According to r2SCAN meta-GGA, a Te atom occupying a S lattice site (TeS) (site 3 of 3) in Ba3Ti2S7 [I4/mmm] (substituted fraction x = 1/14) has an avg. dopant–NN distance (2 neighbors) of 2.682 Å and an atomic volume change ΔΩ/Ω0 of 3.586 %. At the PBEsol+DMFT level, a neutral Au-on-Nb antisite in NbCo4Au [F-43m] (24-atom cell) shows a largest persistent d-electron local moment in the paramagnet of 0.719 Bohr magnetons and a maximum instantaneous local moment of a d shell of 1.762 Bohr magnetons. At the r2SCAN+SOC level, FeNi5P [P4/mmm] shows a theoretical energy band gap of 0.0 eV. At the HSE06 hybrid DFT level, BaIrGe [P213] shows a theoretical energy band gap of 0.0 eV. According to r2SCAN meta-GGA, a Ti atom occupying a Cr lattice site (Ti_Cr) in MgCr3VS8 [R3m] (substituted fraction x = 1/6) has a cell length a of 7.076 Å, a c of 16.93 Å, an avg. dopant–NN distance (6 neighbors) of 2.450 Å and an atomic volume change ΔΩ/Ω0 of 0.841 %. At the HSE06 hybrid DFT level, a Cl atom occupying a S lattice site (ClS) (site 1 of 4) in CsCrP2S7 [C2] (substituted fraction x = 1/28) shows a ΔE_sub of 0.6 eV. According to GGA-PBEsol, RaWF6 [R-3m] (remark: doubtful: it relaxed to a cell whose proportions differ from the given one's by over 8%) has an average volume per atom of 16 Å3/atom. At the SG4 level, a 2D form of ordered MoSe0.5Te1.5 [Pm] (2 layers thick) (remark: doubtful) shows an electron work function of 4.3 eV. At the vdW-DF2 level, a neutral C interstitial (C_i) in LuFe4Al8 [I4/mmm] (26-atom cell, μi = μi(pure element)) (remark: doubtful: it includes the strain energy of another functional's geometry) shows a formation energy E_f of 2.0 eV. At the HISS level, a (010)-oriented Cs2SrSn2Se4 surface [C2/m] (slab thickness = 4.2 Å) (remark: doubtful: the cells may differ in a second way, such as a distortion that only some of them made, so their differences needn't come from the stated change) shows an E_vac − E_CBM of 2.9 eV. At the MACE-MPA-0 (machine-learned potential) level, La2Mn5B4 [Fmmm] shows an average volume per atom of 13 Å3/atom. According to rMS-RPBEl, neutral antisite Pt on the vanadium sublattice (Pt_V) (site 1 of 4) in V15Pt [Pm-3m] (supercell of 32 atoms) has a DOS within ~0.4 eV of EF of 1.213 states/eV per atom. At the r2SCAN+SOC level, a (100)-oriented Pt8Sb surface [I4/mmm] (slab thickness = 8.4 Å) (remark: doubtful: it includes the strain energy of another functional's geometry) shows a surface energy of 1.9 J/m². At the r2SCAN+D3(BJ) level, RhZn2Al6 [P31m] shows a DOS within ~0.4 eV of EF of 0.327 states/eV per atom. According to SOGGA, a (10-10) slab of Rb2LiCrI6 (approximately 14 Å thick, indexed in the ordered unit cell, with Br on the outermost I sites) has a largest local magnetic moment (spin contribution) of 2.966 Bohr magnetons. According to AM05, SrNbB4 [Cmmm] has a DOS within ~0.4 eV of EF of 0.278 states/eV per atom. According to MACE-MPA-0 (machine-learned potential), MgSc2O [R3m] has a GH of 34.37 GPa, an aggregate Young's modulus Y (VRH) of 90.36 GPa, an elastic stiffness constant C11 of 167.4 GPa, an elastic stiffness constant C12 of 73.61 GPa, an elastic stiffness constant C13 of 32.80 GPa and an elastic stiffness constant C33 of 132.2 GPa. At the GGA-PBEsol level, the (110) surface of LiInF3 [P-1] (8.8 Å film) shows an average nearest-neighbor distance ⟨dNN⟩ of 1.967 Å, an extent of the slab's atomic coordinates along the surface normal of 6.687 Å and a shortest nearest-neighbor distance of 1.831 Å. According to GGA-PBEsol, the (0001) surface of Ru4Rh3 [P63/m] (10.7 Å film) has a theoretical energy band gap of 0.0 eV. At the OFR2 level, an In atom occupying a Ga lattice site (InGa) in Sc4PdAu2Ga [R-3m] (substituted fraction x = 1/4) shows a DOS within ~0.4 eV of EF of 0.699 states/eV per atom. At the HSE03 level, a Pd atom occupying a Ti lattice site (PdTi) in rock-salt TiN [Fm-3m] (12.5% Pd-doped) shows a DOS within ~0.4 eV of EF of 0.363 states/eV per atom. At the EAM (force field) level, a (0001)-oriented PtAu2 surface [P-3m1] (slab thickness = 14.1 Å) shows a surface energy of 0.2 J/m². According to HSEsol, a (010)-oriented Ti2Nb3N5 surface [C2/m] (slab thickness = 6.5 Å) (remark: doubtful: it includes the strain energy of another functional's geometry) has a surface energy of 1.7 J/m². At the r2SCAN meta-GGA level, a (101)-oriented ordered Ta0.5Nb0.5C surface [I41/amd] (slab thickness = 11.9 Å) shows a DOS within ~0.2 eV of EF of 0.299 states/eV per atom.